Calculated properties

- the reaction Ti(C6H6)2(g) + SiH3N(CH3)2(g) → TiSi(s) + 2 C6H6(g) + CH3NCH2(g) + 2 H2(g): optB88-vdW//rev-vdW-DF2 (remark: this method missed its lab check, putting depositions too far uphill) electronic reaction energy -0.08 eV, reaction free energy with each gas at 1 bar (200 °C) -2.06 eV, reaction free energy with each gas at 1 bar (300 °C) -2.43 eV, reaction free energy with each gas at 1 bar (400 °C) -2.80 eV
- Rh(Me-amd)(CO) adsorbed on Si-terminated MnP-type RhSi(011) (axes b < a < c) precovered with 15.2 Si per nm², 1.58 nm² cell, Me-amd: N,N'-dimethylacetamidinate: rev-vdW-DF2 (remark: the surface itself rearranges; an adsorbed state may be short-lived) C-O bond length within the adsorbate 1.15 Å
- an N vacancy with added 2 H near the interface of Al2O3 on GaN(0001), 0.9 Å into the GaN from interface 2, the N face, (000-1), of GaN against Al2O3: HISS (remark: one site in one model; not checked against measurements) passivation reaction energy (negative if exothermic) exchanging atoms with H2 molecules (Fermi level at mid-gap of GaN) -0.80 eV
- a-In–Ga–Zn–O with cation ratio In:Ga:Zn = 2:1:1, O atom (bonded to 2 In and 1 Ga; 3.85 Å from the defect) at an O vacancy with one H 3.7 Å away (charge -1; as H on metal; the missing O was bonded to 1 In, 1 Ga and 1 Zn; the metals nearest to the vacant site are In at 2.2 Å, In at 2.6 Å, Ga at 3.3 Å, Zn at 3.6 Å and Ga at 3.8 Å): HSE06 on r²SCAN geometries (remark: such values missed their lab check; a learned potential made the glass; it may ionize in a larger cell; metals trap two of the electrons, and in HSE06 such forms are almost never as stable as charge +1; includes a lasting rearrangement of the glass) quadrupole coupling C_Q of ¹⁷O 5.04 MHz
- Ru(0001) with no preadsorbed species, band of the antisymmetric Mo-F stretch of F bonded to Mo and Ru (the higher in wavenumber of 2 such; one mode per cell) at the reacting site after the step MoF6 → MoF5* + F*, 1.0 nm² cell: rev-vdW-DF2 (remark: the product may have lower forms) mean length of the stretching bonds 2.012 Å
- an extra Co atom in amorphous Na2Si2O5, mean over cells' lowest sites: r²SCAN (remark: not checked against measurements; a learned potential made the glass; inside a band) transition level above valence band (+3/+2) -0.58 eV
- antipolar o-HfO2 (001) film (Pbca, freestanding, 6 cation layers thick), indexed on a 10.0 × 5.2 × 5.0 Å cell, bare, doped with 2 N for O and 1 O vacancy per 52 Å² cell, dopants in the second cation layer: r²SCAN+rVV10 (remark: not checked against measurements; includes a move of the O vacancy to the surface) mean number of cations bound to N 4, mean bond length of N 2.135 Å, mean Bader charge of N -1.69 e, shortest distance from N to N 4.76 Å, shortest distance from N to O vacancy 2.33 Å, mean change in the bond vectors far from the dopants 0.03 Å
- HfSiO4 in I41/amd, Zn-on-Hf substitution (Zn_Hf), charge -1, spin 1/2, about Cs symmetry, nucleus: O with 1 Si at 1.57 Å and 1 Hf at 2.09 Å, 2.54 Å from the atom with the most spin: DD-PBE0 on HSE06 geometries (remark: this charge is never the stable one; the sign means little, as η is near 1) quadrupole coupling eQVzz/h of ¹⁷O 3.19 MHz
- gaseous Sb(vinyl)Cl2, name: dichloro(vinyl)antimony: G0W0@ωB97X-D3(BJ)//ωB97X-D3(BJ) (remark: not checked against measurements) binding energy of occupied level 8 (counted from the highest, with levels of like energy grouped) 14.9 eV, binding energy of occupied level 9 (counted from the highest, with levels of like energy grouped) 16.3 eV, binding energy of occupied level 10 (counted from the highest, with levels of like energy grouped) 18.0 eV, binding energy of occupied level 11 (counted from the highest, with levels of like energy grouped) 19.8 eV, binding energy of occupied level 12 (counted from the highest, with levels of like energy grouped) 24.6 eV, binding energy of occupied level 13 (counted from the highest, with levels of like energy grouped) 24.8 eV
- otherwise H-covered Si(001)-2×1, band of the umbrella of GeH3 bonded to Sn (one mode per cell) at the reacting site after the step Ge2H6(g) → GeH3* + GeH3* (at the two atoms of one dimer (bare Si and bare Sn)), 2.4 nm² cell: GGA-PBEsol (remark: the product may have lower forms) harmonic wavenumber 716 cm-1
- Mo3Si in Pm-3n, Rh diffusion by exchange with a vacancy, on Mo's site, paired with a vacancy of Mo: RPBE on r²SCAN geometries (remark: the same calculation in r2SCAN missed its lab check; an upper bound) activation energy of diffusion at a fixed vacancy concentration 1.99 eV
- lutetium-doped HfO2 in the polar Pca2_1 phase, Lu on 6.25% of cation sites with compensating V_O on 1.56% of O sites, (111) film at -2% biaxial strain, one quasi-random Hf30Lu2O63 cell, lowest unconstrained path found for polarization reversal in 32 formula units: r²SCAN+rVV10 (remark: not checked against measurements) switching barrier 41.6 meV per formula unit